With PBEsol, we obtain for Hf3TiPd2 [No. 99] a bulk modulus B of 149 GPa. Calculations on LaZnCd [No. 194] with HSE06 yield a bulk modulus B of 47 GPa. Calculations on In2AlGaTe4 [No. 5] with r2SCAN yield a bulk modulus B of 9 GPa. With PBEsol, we obtain for Ti3Rh5 [P4/mmm] a bulk modulus B of 213 GPa. Calculations on Li2CdGeS2Se2 [No. 5] with PBEsol yield a bulk modulus B of 40 GPa. Calculations on Al5P4Sb [No. 160] with PET-OMAD-S (machine-learned potential) yield a bulk modulus B of 74 GPa. Calculations on HfGeSi2O8 [No. 71] with PET-OMAD-S (machine-learned potential) yield a bulk modulus B of 252 GPa. Calculations on TiVCo2P2 [No. 115] with PET-OMat-S (machine-learned potential) yield a bulk modulus B of 168 GPa. Calculations on TaMo2Pt [Ama2] with r2SCAN yield a bulk modulus B of 263 GPa. Calculations on La6As2SbP3 [No. 12] with PBEsol yield a bulk modulus B of 71 GPa. Calculations on CNAS (Ca3Al3Si2NbO14) with SevenNet-l3i5 (machine-learned potential) yield a bulk modulus B of 100 GPa. With PBEsol, we obtain for MgHgS2 [No. 122] a bulk modulus B of 59 GPa. Calculations on Sr2Al3Ge [Pmm2] with PET-OMat-S (machine-learned potential) yield a bulk modulus B of 42 GPa. Calculations on CaZr2Ru2 [No. 139] with PET-OMat-S (machine-learned potential) yield a bulk modulus B of 98 GPa. With PBEsol, we obtain for CoAg5 [Cmmm] (remark: not the ground state) a bulk modulus B of 126 GPa. With PBEsol, we obtain for Ca2Mg3Cu [No. 166] a bulk modulus B of 36 GPa. With PBEsol, we obtain for In4Al4P3As5 [Cm] a bulk modulus B of 68 GPa. Calculations on Sc5Co4Pt [P4/mmm] with PBEsol yield a bulk modulus B of 130 GPa. Calculations on SrLaSi4 [No. 119] with PBEsol yield a bulk modulus B of 70 GPa. Calculations on Ag4Sn2Se3STe2 [No. 1] with SevenNet-0+D3(BJ) (machine-learned potential) yield a bulk modulus B of 45 GPa. With PET-OMAD-S (machine-learned potential), we obtain for Ba2La2AsP [No. 74] a bulk modulus B of 36 GPa. With PBEsol, we obtain for ZrNiCuAl [No. 187] a bulk modulus B of 151 GPa. Calculations on ScHfRuCu [No. 216] with MACE-MPA-0 (machine-learned potential) yield a bulk modulus B of 133 GPa. With HSE06, we obtain for Mg2HfZn3 [No. 123] a bulk modulus B of 66 GPa.